Simulation summary

Compound, Space group, Case, Theory, Remark, Result
a shorted capacitor of wurtzite AlN (0001) between Ru(0001) electrodes, -, "8 cation planes thick, hcp Ru strained to fit the film, abrupt single-domain model, with 1/3 N removed for each outermost cation at its top interface, polarized toward the top interface, planes counted from the interface that the polarization points away from", r2SCAN+rVV10, not checked against measurements, mean Bader charge per cation in cation plane 1 2.39 e; mean Bader charge per cation in cation plane 2 2.40 e; mean Bader charge per cation in cation plane 3 2.40 e; mean Bader charge per cation in cation plane 4 2.40 e; mean Bader charge per cation in cation plane 5 2.40 e; mean Bader charge per cation in cation plane 6 2.40 e
"V_O defect in amorphous In-Al oxide, In/Al = 2/1", -, "Fermi level at the conduction band minimum, against ½O2", r²SCAN, "a learned potential made the glass; not checked against measurements; some of its traps are shallow in r2SCAN, and may ionise in a larger cell", site-to-site standard deviation of the formation energy in charge state 0 0.52 eV
Si-O bond-breaking step in wet etching of SiO2 (modeled by the Si(OH)F2-OSiH3 cluster) by liquid water, -, "2 further explicit waters, in pure water, associative path", ωB97M-V/SMD//B3LYP-D4, this method missed its lab check, ΔG of the product complex vs. separated reactants (25 °C) 18.9 kJ/mol
isolated Co adatom on 2 ML of pseudomorphic Rh on Cu(111), -, -, transition-state theory on r2SCAN+rVV10, "not checked against measurements; probably depends on the cell's size; the slab's magnetism may be an artefact; the added element's arrangement is assumed; the prefactor is assumed, and may be tenfold off", jump rate per path along the easiest diffusion direction at 25 °C 2.4e+09 s⁻¹; jump rate per path along the easiest diffusion direction at 100 °C 9.9e+09 s⁻¹; jump rate per path along the easiest diffusion direction at 250 °C 5e+10 s⁻¹; jump rate per path along the easiest diffusion direction at 400 °C 1.2e+11 s⁻¹
HCOOH(a) → HCOO(a) + H(a) on Ir(111) precovered with 1.9 hexafluoroacetylacetonato ligands/nm², -, "1.61 nm² cell, hfac: hexafluoroacetylacetonate", RPBE//rev-vdW-DF2, not checked against measurements, ΔE of reaction with adsorbates at infinite separation -0.26 eV
zinc-blende GaSb, F-43m, "H on Sb's site, neutral, H relaxed off the site, like an interstitial beside a vacancy, 1e20 defects/cm³", r2SCAN + T-matrix and Boltzmann transport, "this method missed its lab check; rough, as an atom is too loosely held to be harmonic", κL reduction at room temperature 76 %; Δ(1/κ) at room temperature 87 m K/kW
diffusion of argon in bulk ruthenium, -, -, r²SCAN, this method missed its lab check, overall diffusion activation energy (migration plus any defect formation) 3.72 eV
non-crystalline Ta2O5, -, "reaction Ta-O + CH3OH → Ta-OCH3 + H-O of one molecule with one Ta-O bond, at one 2.03 Å bond picked as typical, with the attacked Ta bonded to 6 O, and the leaving O to 3 Ta at angles of 130° and 135° to the bond", transition-state theory on r2SCAN+rVV10, not checked against measurements; a learned potential made the glass; other bonds change too; the search is unsure in glasses with a metal; the attacked bond doesn't fully break; no tunnelling or back reaction, "log10 of the reaction rate per bond in s⁻¹ at 400 °C, in equilibrium with the gas at 1 bar -12.5; log10 of the reaction rate per bond in s⁻¹ at 900 °C, in equilibrium with the gas at 1 bar -5.9"
trigonal LiNbO3, -, substitutional Rh impurity at the Li site, r2SCAN with HSE06 band edges, such peaks were too low in GaN, "free-to-bound emission peak (radiative electron capture, initial q = +3) 2.52 eV"
TiO2 in the rutile structure with La on 2 of the Ti sites and Li on 2 of the interstitial sites in 8 formula units, -, "lowest arrangement found, stress-free, space group P1, the ideal rutile cell's axes a ≤ b, single domain at 0 K and fixed strain", LDA, the same calculation in r2SCAN+rVV10 missed its lab check; the rutile cell is partly reconstructed; another form of the cell is lower in this method; undoped rutile TiO2 comes out much too soft, smallest eigenvalue of the static dielectric tensor 14.6; middle principal value of the diagonalised static permittivity tensor 19.1; maximum principal static relative permittivity 27.5
Al3As4In, P-43m, "substitutional Ba impurity at the Al site, an ordered alloy, in the growth that favours it most, with chemical potentials relative to the elements of -2.64 eV for Ba and -1.1 eV for Al", r2SCAN with HSE06 band edges + a polaron self-interaction correction, not converged with the cell's size; not checked against measurements, formation energy in the 0 charge state with the Fermi level at the valence band maximum 3.10 eV
"(0001) surface of β-Si3N4 bearing 6.0 NH2 and 6.0 NH per nm², with 6.0 NH2 per nm² replaced by Cl", -, "one impact of a neutral 50 eV Ar atom, incident along the normal, aimed at a point 0.1 Å from the highest Si atom, on a line that passes 1.00 Å from Cl 1.7 Å above the top and 0.10 Å from Si 0.1 Å below the top, slab at 0 K, at the moment of the greatest force on the projectile", r²SCAN, "not checked against measurements; one trajectory, not a mean", "E_pot − E_pot(slab at rest, projectile at ∞) 16.18 eV"
gas-phase adduct of Hf(NH2)3I with NH3 preceding protonolysis to Hf(NH2)4 and HI, -, singlet, ωB97M-V//ωB97X-D3(BJ), not checked against measurements, enthalpy change from the free reactants at 298 K -69.8 kJ/mol
InGaZnO4 quenched into the amorphous state at 270 K ps⁻¹, -, "O atom (neighbours In at 2.09 Å (which has 3 O), In at 2.20 Å (5 O), In at 2.30 Å (6 O); 3.23 Å from the defect) at an O vacancy (charge 0; the missing O was bonded to 3 In and 1 Ga; nearest metals In at 1.5 Å, In at 2.1 Å, In at 2.4 Å, Ga at 2.8 Å and In at 3.7 Å), 1 eV broadening, energy scale calibrated to ZnO's measured peak", LAK with a full core hole on r2SCAN geometries, such values missed their lab check; a learned potential made the glass, onset energy of the oxygen K-edge NEXAFS spectrum at the 0.25 Mb level 530.49 eV; spectral centroid Ec of the oxygen K-edge absorption in the range 528 to 548 eV 537.86 eV; O K-edge XANES peak energy (peak 1 of 3) 533.2 eV; O K-edge NEXAFS peak energy (2nd peak out of 3) 537.9 eV; O K-edge XAS peak energy E_peak (3rd of 3) 541.2 eV
"In-Ga-Zn oxide (amorphous, 1:4:1 metal atomic ratio)", -, "Ga atom (bonded to 4 O; 3.80 Å from the defect) at an O vacancy holding one H (charge +1; as H on metal; the missing O was bonded to 1 In, 1 Ga and 1 Zn; nearest metals Ga at 1.9 Å, In at 2.1 Å, Zn at 2.2 Å, Ga at 3.5 Å and Zn at 3.6 Å)", HSE06 on r2SCAN geometries, such values missed their lab check; a learned potential made the glass, ⁷¹Ga quadrupolar coupling constant C_Q 21.0 MHz
TeH(NiPr2) → TeH + NiPr2 (gas phase), -, -, B2GP-PLYP-D3(BJ)//ωB97X-D3(BJ), not checked against measurements, bond dissociation energy at 0 K 1.64 eV
α-cristobalite SiO2(101) with 4.9 single silanols per nm², -, "reaction O-GaEt2* + H2O2 → O-GaEt(OEt)* + H2O (oxidant's insertion; following O-H* + GaEt3 → O-GaEt2* + C2H6; the grafted Ga is bonded to one O and one OH of the surface), 1.63 nm² cell", HSE06-D3(BJ)//r2SCAN+rVV10 with a ωB97M-V cluster correction, not checked against measurements, ΔE_ads of the pre-reaction complex (negative when bound) -0.68 eV; ΔE from infinitely separated reactants to infinitely separated products -3.67 eV; pre-desorption reaction energy E_rxn (vs. separated reactants) -3.81 eV; desorption energy of the gaseous byproduct 0.14 eV
interstitial La atom in a-SiOₓ (x = 1.75), -, "charge +1, mean over cells", r2SCAN+rVV10 on r2SCAN geometries, not checked against measurements; the glass is a bond-switching model; a lower path may be missing, Em for migration 10 Å away from the lowest-energy site 2.93 eV
Si3Ge (P-4m2) with Sb on 1.04% of the Si sites (3.8×10²⁰ cm⁻³), -, "ordered alloy, periodic array of neutral dopants, site beside 2 Si and 2 Ge, at the undoped r2SCAN lattice, site symmetry mm2, no spin-orbit coupling", TASK on r2SCAN geometries, "not checked against measurements; another form is close in energy, and other methods may prefer it; the sampled k-points may miss some valleys", Fermi energy EF above the conduction-band minimum (CBM) 0.349 eV
"In-Ga-Zn oxide (amorphous, 3:1:2 metal atomic ratio)", -, "Ga atom (bonded to 4 O; to 5 O without the defect; 2.28 Å from the defect) at an O vacancy (charge +2; the missing O was bonded to 1 In, 2 Ga and 1 Zn; nearest metals Zn at 2.2 Å, Ga at 2.3 Å, Ga at 2.4 Å, In at 2.5 Å and Zn at 3.4 Å)", r²SCAN, "not checked against measurements; a learned potential made the glass; without the cell's charged background, about 0.2 eV higher per unit of positive charge; with the core hole its sign may differ", "initial-state Ga 1s binding energy relative to the average for gallium in the defect-free film 0.38 eV; Ga 1s binding energy shift without final-state effects, relative to the same atom in the absence of the defect 0.30 eV"
oxidation of the silicon model compound Si(SiH3)3–H at the Si–H bond with HO2⁻ in water, -, "6 further explicit waters, etchant at 1 mol/L, one-step oxidation", ωB97M-V/SMD//B3LYP-D4, "this method missed its lab check; probably too high, as this functional overestimates saddles with a long O-O bond", Gibbs energy of activation at 25 °C taken as the largest increase from the reactants or any preceding minimum 102.0 kJ/mol; lg(k/s⁻¹) per bond from Eyring theory at 25 °C and c(etchant) = 1 mol/L -5.1; decimal logarithm of the second-order Eyring rate coefficient per bond in dm³ mol⁻¹ s⁻¹ at 25 °C and infinite dilution -5.1
substitutional N on the O site in amorphous In-Ga-O (In:Ga = 1:5), -, "at an O site originally bonded to Ga at 1.84 Å, Ga at 1.91 Å, Ga at 1.95 Å", HSE06, "a learned potential made the glass; not checked against measurements, and a related check on crystals missed; one site in one model", (+/−) thermodynamic transition level above the valence band edge 1.74 eV
"Mg:Hf0.5Zr0.5O2 in the antipolar Pbca phase, 6.25 cation% Mg, with compensating V_O on 3.12% of O sites", -, "clamped to the polar phase's (111) plane at -2% biaxial strain, in its own lowest orientation, one quasi-random Hf15Zr15Mg2O62 cell", r²SCAN, not checked against measurements, ΔE vs. polar Pca21 film -12.9 meV per formula unit
Al3Sc, Pm-3m, "unsupported (111) film with a thickness of 0.71 nm, made, 3 atomic layers, with 3.5 F atoms/nm² adsorbed in an ordered layer on the top face, 300 K, current along [10-1]", PBEsol on rescaled r2SCAN geometries, not checked against measurements; very sensitive to the Fermi level; for the clean film: very sensitive to the Fermi level, ballistic conductance ratio G/G_clean (same crystallographic direction) 0.953